| compound | space group | theory | result |
|---|---|---|---|
| CuAlAsI | #160 | a calculation of effective masses (r²SCAN on HSE06's structure, without spin-orbit coupling) | average hole effective mass 0.77 m0; electron DOS mass 0.16 m0; effective electron mass mn* in the direction of lowest mass 0.15 m0; electron effective mass in the heaviest direction 0.21 m0; energy separation to the next conduction band at the CBM 1.21 eV; m*_DOS,h 3.33 m0 |
| LiHfCoSn | #216 | r²SCAN+rVV10, averaged at 300 K | average hole effective mass 1.25 m0 |
| Si4CH3Cl | #143 | a calculation of effective masses (r²SCAN on HSE06+D3's structure, without spin-orbit coupling) | average hole effective mass 0.67 m0; electron DOS mass 3.30 m0; effective electron mass mn* in the direction of lowest mass 0.23 m0; energy separation to the next conduction band at the CBM 0.86 eV; m*_DOS,h 1.74 m0; hole effective mass in the lightest direction 0.45 m0 |
| strontium niobium oxynitride | #46 | a calculation of effective masses (r²SCAN on HSE06's structure, without spin-orbit coupling) | average hole effective mass 0.54 m0; electron DOS mass 0.76 m0; effective electron mass mn* in the direction of lowest mass 0.17 m0; electron effective mass in the heaviest direction 8.75 m0; energy separation to the next conduction band at the CBM 0.34 eV; m*_DOS,h 2.06 m0 |
| Tl2CaO2 | #166 | r²SCAN+rVV10, averaged at 300 K | average hole effective mass 0.87 m0 |
| Cs2TlSbI6 | #148 | r²SCAN+rVV10, averaged at 300 K | average hole effective mass 0.19 m0 |
| Ruddlesden–Popper Li2SrTa2O7 | #139 | r²SCAN, averaged at 300 K | average hole effective mass 2.55 m0 |
| NbSe2I2 | P-1 | r²SCAN+rVV10, averaged at 300 K | average hole effective mass 1.92 m0 |
| BaMn2Bi2 | #164 | r²SCAN, averaged at 300 K | average hole effective mass 0.41 m0 |
| CaGeI4 | Pmma | r²SCAN, averaged at 300 K | average hole effective mass 0.51 m0 |
| Cd2SeCl2 | #156 | r²SCAN+rVV10, averaged at 300 K | average hole effective mass 1.53 m0 |
| CuMg2IBr4 | #11 | r²SCAN+rVV10, averaged at 300 K | average hole effective mass 1.04 m0 |